compound  space group  system  functional  remark  result
GaN  -  N interstitial (N_i), charge -1, Cs symmetry, atom: the defect's N, with 1 N and 3 Ga as neighbours  DFT (r2SCAN)  -  highest local vibrational mode (LVM) frequency with only this atom allowed to move 814 cm⁻¹; second-highest vibrational wavenumber from the single-atom partial Hessian (all other atoms frozen) 782 cm⁻¹; Einstein wavenumber along the softest principal axis (all other atoms fixed) 402 cm⁻¹
Σ9 (5 5 11)/(1 1 13) asymmetrical [1-10] tilt grain boundary in fcc rhodium  -  -  LAK + Landauer transport  the same calculation in r2SCAN missed its lab check; may depend on the cell's size; the boundary changed form in its last relaxation  area-normalized resistance 0.386 fΩ m²; average reflection probability R for electrons incident from the (5 5 11) grain 47.3 %; average reflection probability R for electrons incident from the (1 1 13) grain 48.4 %; area-normalized Landauer conductance 1.240 ×10¹⁵ S/m²
Hf(MeCp)2Me(OMe) adsorbed on bare α-MoO3(010)  -  coverage 0.77 per nm², reacted: split into HfC13H17O (on O) and CH3 (on O), 1 Hf-C bond opened  RPBE-D3//r2SCAN+rVV10  not checked against measurements; electrons probably enter the slab's conduction band, so it's sensitive to the cell and method; other products may be lower  adsorption energy with surface reaction, referenced to the gas-phase molecule (exothermic negative) -1.56 eV
non-crystalline HfO2 with 6.7 surface OH groups per square nanometer  -  reaction OH* + CF3COOH → O2CCF3* + H2O, in-plane cell area 1.19 nm²  ωB97M-V//r2SCAN+rVV10  not checked against measurements; one patch of a glass that a learned potential made  reaction energy with the products still adsorbed, referenced to the separated reactants -1.62 eV; energy of the separated products relative to the separated reactants -0.93 eV; gaseous product desorption energy 0.70 eV
gaseous NbFCl  -  name: chlorofluoroniobium  PBE0-D3(BJ)//ωB97X-D3(BJ)  not checked against measurements  vertical ionization energy 8.28 eV; IP_ad 8.09 eV; vertical electron affinity (VEA) 0.89 eV
SiHCl3* on Si-terminated tetragonal MoSi2(112) with O* preadsorbed at 12.1 nm⁻²  -  slab cell with a surface area of 1.24 nm²  optB88-vdW//rev-vdW-DF2  the same calculation in rev-vdW-DF2 missed its lab check on clean surfaces; the surface itself rearranges; the layer has a lower arrangement that the search missed; may include a further rebuilding of the surface; it binds differently on the clean surface  ΔE_ads relative to the clean surface (positive = weaker adsorption) -0.16 eV
rutile TiO2  P42/mnm  W on Ti's site  hybrid DFT (HSE06)  -  dNN(W–O) at q = +2 1.89 angstrom; off-center distance of the W dopant, charge state +2 0.01 angstrom; dNN(W–O) at q = +1 1.91 angstrom; off-center distance of the W dopant, charge state +1 0.01 angstrom; dNN(W–O) at q = 0 1.90 angstrom; off-center distance of the W dopant, charge state 0 0.00 angstrom
lutetium-doped wurtzite Al0.67Sc0.33N (2.08% of cation sites)  -  no applied stress, one SQS realization with cell contents Al31Sc16LuN48  hybrid DFT (HSE06)  -  ε11^S (static, ⊥ c) 9.31; static dielectric constant parallel to c at constant strain, ε∥^S 12.87
Si(100)-(2×1):H with H–Si–Si–H dimers  -  surface Si atom (bonded to H and 2 Si, and to O of the adsorbate; level with the adsorbate-free surface's top heavy atom) beside reacted AlMe2(OiPr) (inserted into a surface Si-Si bond), adsorbed at an areal density of 0.85/nm²  r2SCAN ΔSCF on r2SCAN+rVV10 geometries  its lab check passed, but had no case like this; other products may be lower  BE(Si 2p3/2) relative to E_vac of the surface prior to adsorption (single-line experimental calibration) 105.29 eV; binding energy offset of the silicon 2p3/2 photoemission peak from the substrate's own peak 1.44 eV; initial-state Si 2p3/2 chemical shift referenced to the substrate signal 0.91 eV; final-state relaxation term in BE(Si 2p3/2) − BE(substrate Si 2p3/2) 0.53 eV
single Al atom adsorbed on Cu(111)  -  -  transition-state theory on r2SCAN+rVV10  this method missed its lab check on barriers; only a scale, as the barrier is under 3 kT  Γ_hop per path in the easiest direction at 25 °C 3.8e+11 s⁻¹; Γ_hop per path in the easiest direction at 100 °C 5.6e+11 s⁻¹; Γ_hop per path in the easiest direction at 250 °C 8.7e+11 s⁻¹; Γ_hop per path in the easiest direction at 400 °C 1.1e+12 s⁻¹
Ir substituting for W in free-standing monolayer 2H-WS2  -  -  hybrid DFT (HSE06)  a hybrid suits the metal reservoir poorly; a lower bound, as the guest's own compounds aren't counted; not checked against measurements  neutral defect formation energy (W-rich, Ir from fcc Ir) 4.19 eV; neutral defect formation energy (S-rich, Ir from fcc Ir) 1.44 eV
bare cubic TaN(100), distorted  -  reaction Ru(dmpd)2 → C14H21Ru* + H* (by C-H scission, on the surface's metal atoms; Ru(dmpd)2 = bis(2,4-dimethylpentadienyl)ruthenium), 1.54 nm² cell  optB88-vdW//r2SCAN+rVV10  not checked against measurements; its electronic state is in doubt; other bonds change too; the ideal slab's distortion is peculiar to this cell  reaction energy with the products still adsorbed, referenced to the separated reactants -4.91 eV
isolated neutral C–O diatomic system  -  lowest-energy spin-unrestricted solution found  scalar-relativistic r2SCAN  -  excess of α over β electrons at an interatomic distance of 0.8 Å 0.00; excess of α over β electrons at an interatomic distance of 0.9 Å 0.00; excess of α over β electrons at an interatomic distance of 1 Å 0.00
alpha-quartz SiO2  P3_221, #154  Ga-H pair (Ga_Si–H_i), total spin moment of 1 μB in the -1 charge state and 0 μB in the -2 charge state, with a metastable structure in the -1 charge state  DFT (r2SCAN)  one charge is never the lowest (negative U); the pair isn't bound at some charges; one vibration describes it poorly; such values missed their lab check  Huang–Rhys factor in charge state -1, starting from the geometry of charge state -2 61; accepting-mode phonon energy ħΩ for charge state -1, along the -1/-2 configuration coordinate 33 meV; Huang–Rhys factor in charge state -2, starting from the geometry of charge state -1 39; accepting-mode phonon energy ħΩ for charge state -2, along the -1/-2 configuration coordinate 59 meV; luminescence band width at 0 K for capture of a hole by the defect with charge -2 0.67 eV
a-InGaZnO4 model prepared by cooling at 270 K/ps  -  In atom (bonded to 5 O at 2.05 to 2.34 Å), melt-quench model no. 5, without defects  HSE06 on r2SCAN geometries  such values missed their lab check, which had only other elements; a learned potential made the glass  QCC C_Q for In-115 165 MHz
the reaction Co(iPr-dad)2(g) + Si2Cl6(g) → CoSi(s) + 4 CH3CHCH2(g) + SiCl2(g) + 4 HCN(g) + 4 HCl(g)  -  iPr-dad: 1,4-diisopropyl-1,4-diazabutadiene  rev-vdW-DF2  this method missed its lab check, putting depositions too far uphill  electronic energy of reaction 11.30 eV; free energy of reaction, ΔGr, at 200 °C and a partial pressure of 1 bar for each gas 1.56 eV; free energy of reaction, ΔGr, at 300 °C and a partial pressure of 1 bar for each gas -0.23 eV; free energy of reaction, ΔGr, at 400 °C and a partial pressure of 1 bar for each gas -2.01 eV